First-principles data

Calculations on Mn substituting for Ta at the (112) coherent twin boundary in Ta (Im-3m) (after a lateral shift from the ideal structure) with r2SCAN yield a QTAIM charge of Mn in the site adjacent to the fault plane of -0.21 e, a d_min(Mn–X) at the site nearest the fault plane, X = any neighboring atom of 2.797 Å, a QTAIM charge of Mn at a site remote from the fault of -0.26 e, a Mn nearest-neighbour distance far from the fault plane of 2.849 Å and a ΔV_rel at a site remote from the fault plane of -4.2 Å³.
Calculations on Mn on Ni's site at the antiphase boundary on (112) in NiAl (Pm-3m) (with a shift of 1/2[11-1]) with r2SCAN yield a QTAIM charge of Mn in the site adjacent to the fault plane of -0.21 e, a d_min(Mn–X) at the site nearest the fault plane, X = any neighboring atom of 2.491 Å, a QTAIM charge of Mn at a site remote from the fault of -0.78 e, a Mn nearest-neighbour distance far from the fault plane of 2.543 Å and a ΔV_rel at a site remote from the fault plane of 4.5 Å³.
Calculations on cleavage through a sheet of Mn on Al sites in the (111) plane of Al (Fm-3m) (3.63 Mn per nm² or 1 per 4 primitive cells of the plane, neutral cell, cut between atomic planes 2.30 Å apart, with Mn on the relaxed surface after cleaving) with r2SCAN yield a net Bader charge of manganese of -0.06 e, a closest Mn-Al contact of 2.731 Å, a Mn height above the topmost host atom of -0.15 Å and a magnetic moment on the Mn atom of 3.57 Bohr magnetons.
With r2SCAN, we obtain for Mn migration by the vacancy mechanism in TiN (Fm-3m) (on N's site, paired with a vacancy of N) a net Bader charge of the Mn atom in the transition state of -0.85 e, a magnetic moment of Mn at the transition state of 0.0 Bohr magnetons, a relaxation volume at the saddle point of 14.6 Å³, a closest Mn-N contact in the saddle-point configuration of 1.86 Å and a closest Mn-Ti contact in the saddle-point configuration of 2.17 Å.
Calculations on Mn on B's site at the coherent twin boundary on (111) in BP (F-43m) (a rotation twin, charge -1) with r2SCAN (remark: the charge may not stay on the guest) yield a QTAIM charge of Mn in the site adjacent to the fault plane of 0.82 e, a d_min(Mn–X) at the site nearest the fault plane, X = any neighboring atom of 2.21 Å, a QTAIM charge of Mn at a site remote from the fault of 0.53 e and a Mn nearest-neighbour distance far from the fault plane of 2.111 Å.
With rev-vdW-DF2, we obtain for one Mn atom on a free-standing trigonal-prismatic (1H) NbS2 monolayer missing one S atom from its upper face (landing site when arriving from above) a Mn Bader charge of 0.56 e, a Hirshfeld spin moment of Mn of 4.01 Bohr magnetons, a net spin moment of 4.17 Bohr magnetons, a shortest manganese–sulfur distance of 2.32 Å and a shortest manganese–niobium distance of 2.77 Å.
With r2SCAN, we obtain for a Mn atom occupying a Ni lattice site (Mn_Ni) in nickel silicide NiSi (Pnma) a net Bader charge of manganese of 0.05 e, a magnetic moment on the Mn atom of 1.49 Bohr magnetons, a defect relaxation volume of 1.3 Å³, a closest Mn-Si contact of 2.25 Å and a closest Mn-Ni contact of 2.66 Å.
Calculations on one Mn atom on free-standing graphene with a six-atom hole (one ring) whose 6 rim atoms are replaced by N (where it lands) with r2SCAN+rVV10 yield a Mn Bader charge of 1.41 e and a shortest manganese–nitrogen distance of 2.13 Å.
With r2SCAN+rVV10, we obtain for Mn adatom on freestanding h-BN (monolayer) with a four-atom pore, made by removing one N and its three neighbours, with each of the 6 rim atoms capped by a single H (where the adatom comes to rest) a Mn Bader charge of 0.08 e, a Hirshfeld spin moment of Mn of 5.02 Bohr magnetons, a net spin moment of 5 Bohr magnetons and a shortest manganese–boron distance of 3.35 Å.
Calculations on Mn on Al's site at the coherent twin boundary on (111) in Al3Sc (Pm-3m) with r2SCAN yield a QTAIM charge of Mn in the site adjacent to the fault plane of -0.43 e, a d_min(Mn–X) at the site nearest the fault plane, X = any neighboring atom of 2.739 Å, a QTAIM charge of Mn at a site remote from the fault of -0.37 e, a Mn nearest-neighbour distance far from the fault plane of 2.831 Å and a ΔV_rel at a site remote from the fault plane of 0.8 Å³.
Calculations on Mn/1H-WS2 free-standing monolayer with a four-S vacancy cluster made of two adjacent empty columns (one Mn atom) (where the adatom comes to rest) with r2SCAN+rVV10 yield a Mn Bader charge of 0.62 e, a Hirshfeld spin moment of Mn of 3.85 Bohr magnetons, a net spin moment of 3 Bohr magnetons, a shortest manganese–tungsten distance of 2.56 Å and a shortest manganese–sulfur distance of 2.62 Å.
With r2SCAN+rVV10, we obtain for isolated Mn atom on defective free-standing ML 1T-HfS2 (one V_S, upper S sublayer) (landing site when arriving from above) a Mn Bader charge of 0.42 e, a shortest manganese–sulfur distance of 2.41 Å and a shortest manganese–hafnium distance of 2.90 Å.
With r2SCAN, we obtain for a single interstitial Mn atom in a-SiO2 (charge state +1, averaged over cells) (remark: a learned potential made the glass) a Bader net charge qB of Mn at the initial site of the migration path of 0.94 e, a total spin magnetic moment at the initial NEB endpoint of 6 Bohr magnetons, a minimum Mn–neighbour separation at the beginning of the migration path of 2.24 Å and a lattice strain energy of the amorphous network before the migration jump of 0.51 eV.
With r2SCAN (VASP), we obtain for Mn substituting for Ga at an intrinsic stacking fault (ISF) on (111) in gallium phosphide GaP (F-43m) (charge state -1) a QTAIM charge of Mn in the site adjacent to the fault plane of 1.0 e, a closest manganese–phosphorus contact at the position nearest the plane of the fault of 2.407 Å, a distance of the Mn atom from its nominal position when occupying the site nearest the fault plane of 0.01 Å, a QTAIM charge of Mn at a site remote from the fault of 1.0 e, a minimum Mn–P distance far from the fault plane of 2.397 Å and an off-center displacement of Mn far from the fault of 0.01 Å.
With r2SCAN+rVV10, we obtain for single Mn atom on a freestanding hexagonal-phase SiO2 bilayer, pristine (where the adatom comes to rest) a Mn Bader charge of 0.06 e, a Hirshfeld spin moment of Mn of 5.03 Bohr magnetons, a net spin moment of 5 Bohr magnetons, a shortest manganese–oxygen distance of 3.94 Å and a shortest manganese–silicon distance of 4.64 Å.
Calculations on Mn diffusing by the vacancy mechanism in Cu-Al compound CuAl2 (I4/mcm) (substituting for Al, as a complex with a vacant Al site) with r2SCAN yield a Bader charge of Mn in the lowest-energy configuration of 0.59 e, a magnetic moment of Mn in the lowest-energy state of 4.01 Bohr magnetons, a relaxation volume Ω_rel of the lowest-energy state of -6.3 Å³, a closest Mn-Cu contact in the lowest-energy structure of 2.76 Å and a closest Mn-Al contact in the lowest-energy structure of 2.87 Å.